Calculated properties

r2SCAN+rVV10 run on AgNd₂Se (Cmcm, no. 63) finished: shear modulus = 27 GPa, Young's modulus = 72 GPa
DFT (r2SCAN) run on Al₆Ge₅ (R3̄c, no. 167) finished: density = 3.95 g/cm³, energy above competing phases = 47 meV/atom, cohesive energy = 3.68 eV/atom
DFT-PBEsol run on YTaN2 (Pnma) finished: energy of formation = -1.61 eV per atom
the study of a defect (r2SCAN+rVV10, against HSE06's band edges) run on BiSb₇Te₁₂ (C2/m, no. 12), vanadium atom occupying an antimony lattice site finished: defect's formation energy in mid-gap, under the growth that favours it = 0.20 eV
r2SCAN+U run on FeCaP₂O₇ (P1̄, no. 2), Va_Fe⁰, iron chemical potential at its upper limit finished: defect formation energy = 3.26 eV
DFT-PBEsol run on GaAu (Pnma, no. 62) finished: bulk modulus = 107 GPa
hybrid DFT (HSE06) run on ZnYPO (R3̄m, no. 166) finished: calculated band gap = 2.04 eV
DFT (r2SCAN) run on Zr₄CaO₉ (C2/m, no. 12) finished: bulk modulus = 154 GPa